Formula  Symmetry  Functional  E − E(P6/mmm) [meV per atom]
VSn  I4/mmm, tetragonal  PET-OMAD-S (machine-learned potential)  19.64